DFT results

According to DFT (r2SCAN), Cu₂PdY₃Mg₃ (P6̄2m) has a density of states within about 0.2 eV of the Fermi level of 0.967 states/eV per atom.
At the MEAM (force field) level, Co₃Fe₂Mn₂ (I4/mmm) (remark: without LO-TO splitting) shows a highest zone-center phonon of 266 cm-1.
At the DFT (PBEsol) level, a neutral missing La atom in Zn₄La (Cmcm) (30-atom cell, Zn-rich) shows a formation energy of 2.20 eV.
According to MS-PBEl, a Ge-on-As substitution in Ti₃As (I4̄) (25% Ge) has a density of states within about 0.4 eV of the Fermi level of 0.867 states/eV per atom.
At the DFT-LDA level, an I-on-Te substitution (site 2 of 4) in a sheet of MoTaTe₄ (1 in 24) (remark: doubtful) shows a work function of 4.97 eV.
According to DFT (r2SCAN), an Al-on-Nb substitution in NbKO₃ (Pm) (1 in 8) (remark: doubtful: it includes the strain energy of another functional's geometry) has a substitution energy of 4.98 eV.
Measurements on undoped Zn2SiO4 (willemite, R-3) find a band gap of 5.4 eV. At the DFT (PBEsol) level, an As-on-Zn substitution (site 2 of 3) in wadsleyite-type Zn₂SiO₄ (1 in 8) shows a computed widest gap near the Fermi level of 2.209 eV and a computed gap between filled and empty levels of 0.000 eV.
According to HISS, a free-standing 2D crystal of CoSb₂O₃Br₂ (P1̄) (2 layers) (remark: not the ground state) has an electron effective mass of 0.49 m_e.
At the r²SCAN+SOC level, Sc3HfPd4 (R-3m) shows a density of states within about 0.2 eV of the Fermi level of 0.654 states/eV per atom.
At the optB86b-vdW level, a Ti-on-Sn substitution in SnZnCu₂S₄ (I4̄2m) (1 in 5) (remark: doubtful: it includes the strain energy of another functional's geometry) shows a substitution energy of -2.30 eV.
According to DFT (r2SCAN), the (0001) surface of ZnLi₂Si (P6₃/mmc) (16.3 Å film) has a computed band gap of 0.00 eV.
According to r²SCAN+SOC, a Ta-on-Hf substitution in Cu₄HfSc₅ (P4/mmm) (1 in 4) has a density of states within about 0.4 eV of the Fermi level of 0.815 states/eV per atom.
According to r²SCAN+rVV10, a neutral missing Co atom in CoIrScB₂ (I4̄m2) (25-atom cell) has a density of states within about 0.4 eV of the Fermi level of 0.414 states/eV per atom.
According to hybrid DFT (HSE06), a (101) thin film of Cu₃AgPd₂ (about 8 Å thick ({310} on the underlying cubic axes), with Ni for the outermost Cu) has a work function of 4.27 eV.
According to MACE-MPA-0 (machine-learned potential), GaIn₄As₃Sb₂ (R3m) (remark: without LO-TO splitting) has a highest zone-center phonon of 207 cm-1.
According to DFT (PBEsol), a neutral V vacancy (site 4 of 5) in V11Mo (Immm) (24-atom cell) has a density of states within about 0.4 eV of the Fermi level of 1.482 states/eV per atom.